Q: What does r2SCAN give for MgPd7 [Fm-3m]?
A: The elastic shear modulus is 49.2 GPa, the Young's modulus is 134 GPa, the Poisson ratio (ν) is 0.36, the ρ is 10.6 g/cm3, the bulk modulus is 165 GPa and the universal anisotropic index is 1.4.

Task: estimate the r2SCAN result for La3Ni4Cu2 [C2/m].
Answer: elastic shear modulus 22.6 GPa, Young's modulus 62.3 GPa, Poisson ratio (ν) 0.38, ρ 7.71 g/cm3, bulk modulus 86.0 GPa and universal anisotropic index 1.2